{"formula": "ZrMoN2", "sg": "P-6m2", "case": "neutral Mo-on-Zr antisite defect (Mo(Zr)), calculated in a cell of 32 atoms", "xc": "PBE", "density of states within about 0.4 eV of the Fermi energy [states/eV per atom]": 0.442}
{"formula": "NbWSe4", "sg": "P-3m1", "xc": "GFN1-xTB (tight binding)", "density of states within about 0.4 eV of the Fermi energy [states/eV per atom]": 0.571}
{"formula": "SnBi2Se3", "sg": "Immm", "xc": "PBEsol", "density of states within about 0.4 eV of the Fermi energy [states/eV per atom]": 0.471}
{"formula": "Pd (palladium)", "xc": "r2SCAN", "remark": "doubtful", "density of states within about 0.4 eV of the Fermi energy [states/eV per atom]": 1.522}
{"formula": "B6N3AsP2", "sg": "Cm", "case": "substitutional Ge on the P site (Ge(P)) (site 2 of 2), 1 in every 4 substituted", "xc": "PBEsol", "density of states within about 0.4 eV of the Fermi energy [states/eV per atom]": 0.048}
{"formula": "Zr2As3Se", "sg": "P4mm", "case": "S substituting for Se, 1 in 4", "xc": "r2SCAN", "density of states within about 0.4 eV of the Fermi energy [states/eV per atom]": 0.209}
{"formula": "TiMo2RuN2", "sg": "Imm2", "xc": "WC", "density of states within about 0.4 eV of the Fermi energy [states/eV per atom]": 0.571}
{"formula": "MgSnSe2", "sg": "P4/mmm", "xc": "LDA+SOC", "density of states within about 0.4 eV of the Fermi energy [states/eV per atom]": 0.097}